DFT results

Compound & Space group & System & Theory & Result & lab value \\
\hline
Ta$_2$ScBeN$_4$ & P2/m & NM calculation & DFT (r2SCAN) & density 9.64 g/cm³; cohesive energy 6.83 eV/atom; states at Fermi level 0.281 per eV per atom & - \\
wurtzite ZnS & P6$_3$mc & - & DFT (r2SCAN) & density 4.13 g/cm³; energy above competing phases -597 meV/atom; cohesive energy 3.19 eV/atom & density 4.09 g/cm³ (wurtzite 2H, X-ray density); ZnS (phase not stated): cohesive energy 3.16 eV per atom \\
PbTlTi$_2$Hf$_4$B$_{10}$ & P3m1 & - & DFT (r2SCAN) & density 10.33 g/cm³; energy above competing phases 62 meV/atom; cohesive energy 6.52 eV/atom; states at Fermi level 0.17 per eV per atom & - \\
V$_3$Se$_3$I & P3m1 & - & r2SCAN+D4 & density 5.62 g/cm³; energy above competing phases 71 meV/atom & - \\
CoOs2Au3Al4 & P4/nmm & - & DFT (r2SCAN) & density 13.19 g/cm³; energy above competing phases 19 meV/atom; cohesive energy 4.93 eV/atom; states at Fermi level 0.29 per eV per atom & - \\
In$_3$Bi$_2$TlS$_9$ & P2$_1$/m & - & DFT (r2SCAN) & density 5.65 g/cm³; energy above competing phases 35 meV/atom; cohesive energy 3.25 eV/atom & - \\
ZnSrBaTeO$_6$ & P4/nmm & - & r2SCAN+rVV10 & density 6.62 g/cm³; energy above competing phases 5 meV/atom; cohesive energy 4.84 eV/atom & - \\
Bi$_2$NiLa$_4$ & I$\bar{4}$2d & - & DFT (PBEsol) & density 8.10 g/cm³; energy above competing phases 95 meV/atom; states at Fermi level 0.75 per eV per atom & - \\
VAl$_{15}$Te$_8$S$_{16}$ & Pc & - & r2SCAN+rVV10 & density 3.27 g/cm³; energy above competing phases 30 meV/atom; cohesive energy 4.26 eV/atom & - \\
YLa$_3$O$_5$Te & P3m1 & - & DFT (r2SCAN) & density 6.39 g/cm³; energy above competing phases 125 meV/atom; cohesive energy 6.65 eV/atom & - \\
ordered Hg$_{0.8}$Cd$_{0.2}$Te & I$\bar{4}$ & - & r2SCAN+rVV10 & density 7.43 g/cm³; energy above competing phases 3 meV/atom; cohesive energy 1.91 eV/atom; states at Fermi level 0.00 per eV per atom & - \\
Zn4Se3Br2 & I-4m2 & - & r2SCAN+rVV10 & density 4.96 g/cm³; energy above competing phases 4 meV/atom; cohesive energy 2.86 eV/atom & - \\
Bi8As8O23 & P1 & - & r2SCAN+rVV10 & density 7.39 g/cm³; energy above competing phases 27 meV/atom; cohesive energy 4.18 eV/atom & - \\
cubic perovskite SrSiO$_3$ & - & - & DFT (r2SCAN) & density 5.55 g/cm³; energy above competing phases 284 meV/atom; cohesive energy 5.96 eV/atom & SrSiO3 (hexagonal SrSiO3): density 3.65 g/cm³ (single crystal) \\
InZn$_7$Mg$_6$Te$_7$Se$_7$ & R3 & - & HSEsol & density 4.68 g/cm³; energy above competing phases 70 meV/atom & - \\
Os$_4$Pb$_4$O$_{13}$ & F$\bar{4}$3m & - & DFT (r2SCAN) & density 10.72 g/cm³; cohesive energy 5.03 eV/atom; states at Fermi level 0.251 per eV per atom & - \\
CrB$_2$ & Pmmn & - & DFT (r2SCAN) & density 5.04 g/cm³; energy above competing phases 131 meV/atom; cohesive energy 5.51 eV/atom; states at Fermi level 0.23 per eV per atom & CrB2 (P6/mmm): density 5.22 g/cm³ (pycnometry) \\
CuMg31Ti7NbN32 & P1 & - & r2SCANh & density 3.29 g/cm³ & - \\
CaNaSb & F$\bar{4}$3m & - & DFT (r2SCAN) & density 3.08 g/cm³; energy above competing phases 6 meV/atom; cohesive energy 2.86 eV/atom & - \\
CrAl$_2$La$_3$O$_9$ & C2 & - & DFT (r2SCAN) & density 6.60 g/cm³; energy above competing phases 7 meV/atom; cohesive energy 6.67 eV/atom & - \\
ordered Mg$_{0.5}$Cd$_{0.5}$SnAs$_2$ & I$\bar{4}$ & - & r2SCAN+rVV10 & density 5.06 g/cm³; energy above competing phases 0 meV/atom; cohesive energy 3.08 eV/atom & - \\
HgRh$_2$Mg$_2$ & Cmcm & - & DFT (r2SCAN) & density 9.40 g/cm³; cohesive energy 3.24 eV/atom; states at Fermi level 0.426 per eV per atom & - \\
Ba$_2$SF$_2$ & P$\bar{3}$m1 & - & DFT (r2SCAN) & density 4.58 g/cm³; energy above competing phases 16 meV/atom; cohesive energy 5.22 eV/atom & - \\
CaCs$_2$GeCl$_6$ & Fm$\bar{3}$m & - & DFT (r2SCAN) & density 3.19 g/cm³; energy above competing phases 36 meV/atom; cohesive energy 3.56 eV/atom & - \\
Mo$_2$ZrN$_4$ & Pnnm & - & DFT (r2SCAN) & density 7.07 g/cm³; cohesive energy 6.23 eV/atom; states at Fermi level 0.024 per eV per atom & - \\
Mo2Tc2C3 & P-6m2 & - & DFT (r2SCAN) & density 9.35 g/cm³; energy above competing phases 12 meV/atom; cohesive energy 6.78 eV/atom; states at Fermi level 0.25 per eV per atom & - \\
Hf2Ti4N5 & C2/m & - & DFT (r2SCAN) & density 8.38 g/cm³; energy above competing phases 27 meV/atom; cohesive energy 6.84 eV/atom; states at Fermi level 0.42 per eV per atom & - \\
Hf2Nb5Ga3Al20 & Cmmm & - & DFT (r2SCAN) & density 5.41 g/cm³; energy above competing phases 35 meV/atom; cohesive energy 4.58 eV/atom; states at Fermi level 0.17 per eV per atom & - \\
Sn$_7$TiO$_{16}$ & C2 & - & r2SCAN+rVV10 & density 6.78 g/cm³; energy above competing phases 20 meV/atom; cohesive energy 5.23 eV/atom & - \\
NiTe$_3$ & C2/m & - & r2SCAN+rVV10 & density 7.54 g/cm³; energy above competing phases 107 meV/atom; cohesive energy 3.18 eV/atom; states at Fermi level 0.54 per eV per atom & - \\
ReK$_2$O$_4$ & I4/mmm & - & DFT (r2SCAN) & density 5.35 g/cm³; energy above competing phases 38 meV/atom; cohesive energy 4.87 eV/atom & - \\
CsCl-type AgY & - & - & DFT (r2SCAN) & density 6.86 g/cm³; energy above competing phases -43 meV/atom; cohesive energy 3.82 eV/atom; states at Fermi level 0.56 per eV per atom & - \\